First-principles data

When Cl2 + Si(OH)(SiH3)3 → SiCl(OH)(SiH3)2 + SiH3Cl (in water) (in pure water, 1 M undissociated molecules, continuum solvation only) is calculated with r2SCAN-D4/SMD//B3LYP-D4 (remark: checked against only a few measurements), the ΔG of reaction (25 °C) is -370.9 kJ/mol.

When an In atom (with a share of the trapped electrons; neighbours O at 2.18, 2.32 and 2.46 Å; nearest metal Zn at 3.08 Å; 2.35 Å from the defect) at an O vacancy holding two H (charge 0; as one H on metal and a hydroxyl; the missing O was bonded to 3 In; nearest metals In at 2.0 Å, In at 2.1 Å, In at 2.3 Å, Zn at 3.0 Å and Zn at 3.2 Å) in a-InGaZnO4 is calculated with DFT-r2SCAN (remark: a learned potential made the glass; it may ionize in a larger cell; includes a lasting rearrangement of the glass), the excess s-electron population in the atomic sphere over that of the same atom in the absence of the defect is 0.39.

When the band of the bend of OH bonded to two Hf (the 3rd highest in wavenumber of 3 such; 3 modes per cell) at the reacting site before the step O-H* + HfCl4 → O-HfCl3* + HCl on hydroxylated (001) face of monoclinic-phase HfO2 with bridge-bonded OH at an areal density of 7.6 nm⁻² (cell area 1.1 nm²) is calculated with r2SCAN+rVV10 (remark: not checked against measurements; less sure, as it couples to atoms that were held), the infrared intensity per cell for polarization perpendicular to the surface is 65 km/mol.

When interstitial Sn (Sn_i) diffusion in 3C-silicon carbide (path: the lowest for long-range travel, charge +4) is calculated with DFT-HSE06 (remark: not checked against measurements), the diffusion energy barrier is 4.97 eV.